Computed values

SiO₂ layer on Si(001) (model no. 3), Si dangling bond (backed by three Si, a centre of the Pb family) near the interface, 0.9 Å into the Si from interface 1, total charge 0, reaction: Si-H + H2O → Si-OH + H2 | HISS (remark: one path at one site in one model; the reactants have a lower arrangement; not checked against measurements) | initial-state energy relative to the isolated neutral passivated site and gas-phase H₂O 0.20 eV
HfZrO4 (Pc), W on Hf's site next to interstitial H, net spin 1 μB at charge 0 and 2 μB at charge -1, in a metastable form at charge 0 | DFT (r2SCAN) (remark: this method missed its lab check) | acceptor level (0/-) above Ev 3.23 eV | acceptor level (0/-) below Ec 1.24 eV
amorphous In-Ga-Zn-O (In:Ga:Zn = 3:1:2), O atom (bonded to 2 In and 2 Zn; 3.54 Å from the defect) at an O vacancy (charge 0; the missing O was bonded to 3 In; nearest metals In at 1.9 Å, In at 1.9 Å, In at 2.3 Å, Zn at 3.5 Å and Zn at 3.5 Å) | HSE06 on r2SCAN geometries (remark: such values missed their lab check; a learned potential made the glass) | electric quadrupole coupling constant C_Q of the O-17 nucleus 4.02 MHz
the reactant complex of the gas-phase abstraction Pt(CH3)2(cod) + F → Pt(cyclo[CH2CH2CHCHCH2CHCHCH])(CH3)2 + HF, doublet; cod: 1,5-cyclooctadiene | ωB97X-D3(BJ) | r_C–H (bond cleaved in the reaction) 1.10 Å | C-H Mayer bond order (bond broken by the reaction) 0.92 | r_F–H (bond formed during the reaction) 2.37 Å | F-H MBO (bond formed on reaction) 0.00
amorphous Ga-Zn oxide (Ga:Zn = 1:2), O atom (bonded to 1 Ga and 3 Zn; 3.14 Å from the defect) at an O vacancy holding two H (charge +2; as one H on metal and a hydroxyl; the missing O was bonded to 1 Ga and 3 Zn; nearest metals Zn at 1.7 Å, Zn at 2.0 Å, Zn at 2.9 Å, Ga at 3.0 Å and Zn at 3.1 Å) | DFT (r2SCAN) (remark: such values missed their lab check; a learned potential made the glass; includes a lasting rearrangement of the glass) | electric quadrupole coupling constant C_Q of the O-17 nucleus -3.06 MHz | asymmetry ηQ of the quadrupole coupling tensor 0.36
zinc(II) oxide, sulfur on the oxygen site paired with lithium on the zinc site (S_O–Li_Zn), minimum-energy configuration at every charge state | DFT (r2SCAN) (remark: not checked against measurements) | Ω_rel for q = -1 with EF at the valence-band maximum 7.0 Å3 | relaxation volume (charge state -1, electron reservoir at the CBM) 5.3 Å3 | ∂E^f/∂ε_biax, (001) plane, tensile ε > 0, q = -1, EF = VBM -58 meV/% | dE_f/dε for uniaxial stress ∥ [100] (ε > 0 in tension, q = -1, EF = E_VBM, min. over orientations) -18 meV/% | max. dE_f/dε over orientations (uniaxial stress ∥ [100], tensile ε > 0, q = -1, EF = E_VBM) -10 meV/%
SiH₃SiHSiH₃ on the Si-terminated (101̄2) surface of TaSi₂ precovered with 17.7 Ta/nm², slab area 1.53 × 10⁻¹⁴ cm² per cell | rev-vdW-DF2 (remark: the layer has a lower arrangement that the search missed) | adsorbate net charge from Bader charge analysis -0.86 e | work function shift upon adsorption -0.12 eV | highest-frequency harmonic mode of the adsorbate 2156 1/cm
amorphous Ga-Zn-O with Ga:Zn = 2:1, Ga atom (neighbours O at 1.83, 1.88 and 1.90 Å; nearest metal Ga at 2.72 Å; 1.77 Å from the defect) with the most spin in its sphere at an O vacancy holding one H (charge 0; as H on metal; the missing O was bonded to 2 Ga and 2 Zn; nearest metals Ga at 1.8 Å, Ga at 2.0 Å, Zn at 2.1 Å, Zn at 2.7 Å and Zn at 2.8 Å) | LAK on r2SCAN geometries (remark: a learned potential made the glass; this form is never the stable one in HSE06) | site-projected s spin magnetisation (PAW sphere) 0.155 electrons | α minus β p-electron population in the atom's PAW sphere 0.122 electrons | atomic d spin population ρd within the PAW radius 0.004 electrons
the reaction Mo(CH2CHCHCH2)3* → Mo(CH2CHCHCH2)2(CH2CHCCH2)* + H* on Mo(110) precovered with 9.1 NH per nm², 1.75 nm² cell | RPBE//rev-vdW-DF2 (remark: the layer has a lower arrangement that the search missed; it binds differently on the clean surface) | change in transition-state energy from the clean surface, with both energies relative to the gas 3.89 eV
an antiparallel bilayer of H-WTe2 on SnS2 in AbC BaB stacking, sites lettered from the bottom, anions in capitals, strained to a common lattice | DFT (LDA) (remark: not checked against measurements; rough, as the gap is nearly or fully closed) | energy relative to AbC AcA stacking 46.44 meV per unit cell | interlayer spacing d (between the facing atomic planes) 3.166 Å | electrostatic potential step Δφ across the slab (vacuum above minus below) 312.3 mV | interlayer shear mode of rigid layers 12.9 1/cm | interlayer breathing mode frequency in the rigid-layer approximation 25.8 1/cm
a Si vacancy with 3 N in place of 3 C beside it near the interface of SiO2 on the polar faces of 4H-SiC, 3.2 Å into the 4H-SiC from interface 1, the Si face, (0001), of 4H-SiC against SiO2 | HISS (remark: one site in one model; the same calculation in HSE06 missed its lab check) | (0/-1) charge transition level above the VBM of 4H-SiC 1.90 eV
intermediate in the aqueous cleavage of the Si-H bond of Si(SiH3)3-H (a cluster model of silicon) by HF2⁻, 6 further explicit waters, etchant at 1 mol/L, associative path; at this point: adduct | B3LYP-D4/C-PCM | Si–H(leaving group) distance 1.493 Å | Si-F bond length (entering group) 1.912 Å | angle of the new bond relative to the bond to the leaving group 86 deg
hydroxylated (0001) surface of hexagonal La₂O₃ with 10.0 OH groups per nm², O atom (in CH4AlO; bonded to H and Al, and to La of the surface; accepting 2 H bonds from O) of the adsorbed product of the step O-AlMe2* + H2O → O-AlMe(OH)* + CH4 (earlier: AlMe3 monomer binds at O-H and loses Me as CH4), surface coverage 0.83 nm⁻² | r2SCAN ΔSCF on r2SCAN+rVV10 geometries (remark: its lab check passed, but had no case like this; one of several forms of this termination; the surface is metastable, as it has a lower form; the product may have lower forms; a little less sure, as it converged slowly) | O 1s core ionization energy (relative to the vacuum level of the surface with no adsorbate, calibrated using one experimental peak) 535.92 eV
fluorinated monoclinic HfO2(-111), with 18.3 F per nm², ligand transfer F* + SiCl(CH3)3 → Cl* + SiF(CH3)3, which hands Cl to a top Hf atom (originally bonded to 5 F and 3 O), 1.31 nm² cell | HSE06-D3(BJ)//r2SCAN+rVV10 (remark: not checked against measurements; a surface atom is also pulled from its site; the starting site has a lower form; the surface is metastable, as it has a lower form) | reaction energy with products still adsorbed, relative to the separated reactants -0.04 eV
aqueous cleavage of the Si-Si bond of SiH(OH)-SiH2 in the ring SiH(OH)(SiH2)5 (a cluster model of amorphous silicon) by HF, 3 extra explicit H2O, [etchant] = 1 M, associative pathway | r2SCAN-D4/SMD//B3LYP-D4 (remark: this method missed its lab check) | Gibbs free energy change from the separated reactants to the product complex at 25 °C -77.4 kJ/mol
amorphous-phase In₂O₃, In atom (bonded to 5 O; to 6 O without the defect; 2.38 Å from the defect) at an O vacancy (charge 0; the missing O was bonded to 4 In; nearest metals In at 1.9 Å, In at 2.0 Å, In at 2.4 Å, In at 2.5 Å and In at 3.6 Å) | LAK on r2SCAN geometries (remark: such values missed their lab check, which had only other elements; a learned potential made the glass; it may ionize in a larger cell) | indium-115 quadrupolar coupling C_Q 134 MHz
amorphous Al2SiO5, reaction Al-O + HBr → Al-Br + H-O of one molecule with one Al-O bond, at one 1.91 Å bond picked as typical, with the attacked Al bonded to 6 O, and the leaving O to 3 Al at angles of 95° and 164° to the bond, in the product | r2SCAN+rVV10 (remark: a learned potential made the glass; other bonds change too; the molecule falls apart with no barrier) | net atomic charge on the attacked Al (Bader) 2.51 e | Bader charge on the leaving O atom -1.49 e | Bader charge of the bromine from the molecule -0.78 e | AIM charge on the hydrogen atom being transferred 0.62 e
diamond(111), with one H on each top C atom, etch step (*C)2CH2 + H(g) → (*C)CH3 + *C• (H• breaking the C-C back bond; once the site has reacted with 1 H2), 0.88 nm² cell | ωB97M-V//r2SCAN+rVV10 (remark: not checked against measurements; its electronic state is in doubt) | energy of the product relative to the separated reactants -1.18 eV
HfO₂ capping SiO₂ on Si(001) (model 2), O atom (bonded to 2 Si at 1.63 to 1.64 Å with an angle of 149°; 2.0 Å from the defect's centre; at the Si/SiO2 interface at the channel's upper face) at a Si dangling bond (backed by two Si and one O) with added F (charge 0; 0.1 Å into the amorphous SiO2 from the Si/SiO2 interface at the channel's upper face) in a stack | HSE06 ΔSCF (remark: atoms' shifts narrowly missed their lab check; one small model of the interface) | XPS binding-energy shift of O 1s from the same atom's defect-free value 0.15 eV
gaseous GeFCl, name: chlorofluorogermylene | G0W0@ωB97X-D3(BJ)//ωB97X-D3(BJ) (remark: not checked against measurements) | electron binding energy of occupied level 8, numbered downward from the highest with degenerate levels taken together 25.0 eV | electron binding energy of occupied level 9, numbered downward from the highest with degenerate levels taken together 36.0 eV
hydroxylated monoclinic ZrO₂(1̄11), with 4.5 bridging OH per nm², reaction O-H* + O-Zr(NEt2)3* → (O)2Zr(NEt2)2* + HNEt2 (later ligand exchange; following O-H* + Zr(NEt2)4 → O-Zr(NEt2)3* + HNEt2; the grafted Zr is bonded to two O of the surface), simulation box cross-sectional area: 1.33 nm2 | transition-state theory on HSE06-D3(BJ)//r2SCAN+rVV10 (remark: r2SCAN+rVV10 missed its lab check on barriers; the products lie above the transition state) | log₁₀[k(100 °C)/s⁻¹] for the barrier-crossing step -0.3 | log₁₀[k(200 °C)/s⁻¹] for the barrier-crossing step 2.5 | log₁₀[k(300 °C)/s⁻¹] for the barrier-crossing step 4.3 | log₁₀[k(400 °C)/s⁻¹] for the barrier-crossing step 5.5
gaseous Ti(GeH3)(NMe2)3, name: tris(dimethylamido)(germyl)titanium | ωB97X-D3(BJ) | zero point energy (ZPE) 7.363 eV
reaction RhCp(CO)2* → Rh(CO)2* + (Cp)* on Rh(211) precovered with 7.9 NH per nm², slab area 1.78 × 10⁻¹⁴ cm² per cell | RPBE//rev-vdW-DF2 | transition-state energy referenced to the vapor-phase reactant 0.36 eV
amorphous-phase Ga₂O₃, O atom (bonded to 3 Ga; 2.37 Å from the defect) at an O vacancy holding two H (charge 0; as two H on metals; the missing O was bonded to 3 Ga; nearest metals Ga at 1.6 Å, Ga at 2.0 Å, Ga at 2.1 Å, Ga at 3.0 Å and Ga at 3.6 Å) | LAK on r2SCAN geometries (remark: such values missed their lab check; a learned potential made the glass) | electric quadrupole coupling constant C_Q of the O-17 nucleus 5.05 MHz
germanium, vacancy paired with an antimony substitutional (Va_Ge–Sb_Ge), at the measured lattice, charge -2, spin 1/2, about Cs symmetry, nucleus: Ge with 3 Ge at 2.48 to 2.53 Å, with the most spin, mean of 2 alike | PBEsol on HSE06 geometries (remark: probably depends on the cell's size) | spin-up minus spin-down electron count in the atom's Voronoi cell 0.106 electrons
a rearranged form of bare C54-TiSi2(001), after adsorbing 5.1 O per nm², 1.57 nm² cell | r2SCAN+rVV10 (remark: a rebuilt layer, which a real surface needn't reach) | mean atomic charge (Bader) of added O coordinated by 1 Si and 1 Ti atoms -1.44 e | mean O–Si interatomic distance for added O bonded to 1 Si and 1 Ti 1.617 Å | O–Ti bond length averaged over added O with 1 Si and 1 Ti neighbours 1.885 Å
CH2OH adsorbed on Ir(111) precovered with 1.9 (Cp) per nm², 1.61 nm² cell | RPBE//rev-vdW-DF2 (remark: the same calculation in rev-vdW-DF2 missed its lab check on clean surfaces; the layer has a lower arrangement that the search missed) | formation energy referenced to gas-phase CH₄, H₂O and H₂ 1.87 eV
zircon-type hafnium orthosilicate, aluminum on the silicon site paired with aluminum on the silicon site (Al_Si–Al_Si), charge 0, atom: Hf with 7 O at 2.04 to 2.19 Å, 3.2 Å from the defect | HSE06 ΔSCF on r2SCAN geometries (remark: such values missed their lab check, which had only other elements; the frozen core may make Hf's shifts 10 to 20% too large) | Hf 4f core-electron binding energy shift (ΔCEBE) relative to the pristine lattice 0.06 eV
bare (111)-oriented platinum surface, N atom (in C6H18HfN3; bonded to 2 C and Hf; one of 2 alike) of the adsorbed product of the step Hf(NMe2)4 → Hf(NMe2)3* + NMe2*, surface coverage 0.94 nm⁻² | r2SCAN ΔSCF on r2SCAN+rVV10 geometries (remark: its lab check passed, but had no case like this; the program warned about the relaxation's electronic state; the product may have lower forms) | N 1s BE (vs. EF, one-point calibration to experiment) 397.51 eV
bare Si0.5Ge0.5(100), with buckled dimers (p(2×2)), F atom (bonded to Si of the surface) of reacted WF6 (split into F5W (on Ge and Si) and F (on Si)), coverage 0.82 per nm² | PBEsol ΔSCF on r2SCAN+rVV10 geometries (remark: its lab check passed, but had no case like this; one random arrangement of the alloy; other products may be lower; less sure, as electrons probably drifted into a level that the hole pulls down) | F 1s core ionization energy (relative to the vacuum level of the surface with no adsorbate, calibrated using one experimental peak) 690.19 eV
Al interstitial in a-Hf₂Si₂O₅N₂, charge state q = +3, electron chemical potential at midgap, average over the cells' most stable sites | DFT (r2SCAN) (remark: not checked against measurements; a learned potential made the glass) | solution energy with bulk aluminum as the reference state -1.96 eV | solution energy referenced to the isolated Al atom -5.55 eV
F⁻-mediated splitting of Ti(OH)F₂-OTi(OH)₃ (TiO₂ model cluster) at its Ti–O bond under aqueous conditions, 3 extra explicit H2O, [etchant] = 1 M, incoming ligand coordinates to the metal first | ωB97M-V/C-PCM//B3LYP-D4 (remark: this method missed its lab check; includes the metal's uptake of water; the metal may hold too few waters; forms with a further bridge, which can be much lower, were left out) | Gibbs free energy of the reactant complex relative to the separated reactants at 25 °C -44.8 kJ/mol | free energy of TS1 (Ti–F formation with H transfer) relative to the isolated reactants at 25 °C -17.6 kJ/mol | relative free energy ΔG of IM1 at 25 °C (bond still intact, new ligand other than water at the metal centre, separated reactants taken as zero) -67.3 kJ/mol | Gibbs free energy change from the isolated reactants to the second transition state (hydrogen transfer) at 25 °C -14.2 kJ/mol | Gibbs energy of the 2nd intermediate with respect to the infinitely separated reactants at 25 °C (bond retained, new group other than water coordinated to the metal) -57.9 kJ/mol | Gibbs free energy change from the separated reactants to the product complex at 25 °C -41.5 kJ/mol